Computed values

Within r²SCAN+rVV10 with HSE06 band edges, Fm$\bar{3}$m RbH(110) on top of R$\bar{3}$c Al$_2$O$_3$(0001) is found to have a ΔE$_v$ (film relative to the substrate) of 2.05 eV and a ΔE$_c$ (film relative to the substrate) of -2.24 eV.
P$\bar{3}$m1 Rb$_2$PtC$_2$(10$\bar{1}$0) on top of Cmcm Ta$_3$N$_5$(110) was studied in r²SCAN+rVV10 with HSE06 band edges, where its ΔE$_v$ (film relative to the substrate) equals 1.29 eV and its ΔE$_c$ (film relative to the substrate) equals 0.546 eV.
Within r²SCAN+rVV10 with HSE06 band edges, I-42d MgSiAs2(101) on P63/mmc InGaO3(11-20) is found to have a ΔE$_v$ (film relative to the substrate) of 2.38 eV and a ΔE$_c$ (film relative to the substrate) of 0.837 eV.
Within r²SCAN+rVV10 with HSE06 band edges, P4$_2$/mnm TiO$_2$(100) on top of Fd$\bar{3}$m C(110) is found to have a ΔE$_v$ (film relative to the substrate) of -1.68 eV and a ΔE$_c$ (film relative to the substrate) of -3.61 eV.